First-principles data

VSnSe2Te2 (space group P2/m)
functional: MGGAC
remark: not the ground state
near-Fermi-level density of states (DOS, window half-width ≈ 0.2 eV): 0.364 states/eV per atom
spin polarization ratio near the Fermi energy: 1.73 %
largest local spin magnetic moment μ$_{spin}$: 1.713 μ_B

Fe-Pd-Pt compound FePd$_4$Pt$_4$ (space group C2/m)
functional: HSE06
near-Fermi-level density of states (DOS, window half-width ≈ 0.2 eV): 0.556 states/eV per atom
spin polarization ratio near the Fermi energy: -55.35 %
largest local spin magnetic moment μ$_{spin}$: 3.792 μ_B

Fe-Co-Cu compound FeCo$_4$Cu$_3$ (space group Pmmm)
functional: LDA
near-Fermi-level density of states (DOS, window half-width ≈ 0.2 eV): 1.045 states/eV per atom
spin polarization ratio near the Fermi energy: -63.69 %
largest local spin magnetic moment μ$_{spin}$: 2.490 μ_B

Cr3C2 (space group P4/mbm), on the lattice of Cr3B2
functional: TM
near-Fermi-level density of states (DOS, window half-width ≈ 0.2 eV): 0.973 states/eV per atom

UNi2In (space group Fm-3m), +2.4% biaxial strain in the (001) plane
functional: r2SCAN
near-Fermi-level density of states (DOS, window half-width ≈ 0.2 eV): 1.446 states/eV per atom
⟨v$_F$⟩: 1.838 10⁵ m/s
total energy per atom referenced to zero strain: 14.43 meV per atom
half-trace of the in-plane stress tensor (compression negative): 5.707 GPa

Sc2Si3Ge (space group Pm)
functional: rev-vdW-DF2
near-Fermi-level density of states (DOS, window half-width ≈ 0.2 eV): 0.385 states/eV per atom

Cu-In compound CuIn$_4$ (space group I4$_1$/a)
functional: PBEsol
near-Fermi-level density of states (DOS, window half-width ≈ 0.2 eV): 0.423 states/eV per atom

Ag$_3$PTe$_4$ (space group P-43m)
functional: TASK
near-Fermi-level density of states (DOS, window half-width ≈ 0.2 eV): 0.351 states/eV per atom

Y4CuAg2In (space group R-3m)
functional: r2SCAN
near-Fermi-level density of states (DOS, window half-width ≈ 0.2 eV): 0.678 states/eV per atom

Mo4GeC2As (space group P-6m2)
functional: HSE06
near-Fermi-level density of states (DOS, window half-width ≈ 0.2 eV): 0.454 states/eV per atom

Zr4MoN4 (space group I4/m), -1.5% biaxial strain in the (001) plane
functional: MS-PBEl
near-Fermi-level density of states (DOS, window half-width ≈ 0.2 eV): 0.193 states/eV per atom
total energy per atom referenced to zero strain: 11.26 meV per atom
half-trace of the in-plane stress tensor (compression negative): -9.625 GPa

Fe-Co compound Fe$_2$Co (space group P-3m1), (0001)-plane biaxial strain: +1.2%
functional: PBEsol+SOC
near-Fermi-level density of states (DOS, window half-width ≈ 0.2 eV): 0.705 states/eV per atom
largest local spin magnetic moment μ$_{spin}$: 2.520 μ_B
max. abs. orbital moment on a single atom: 0.084 μ_B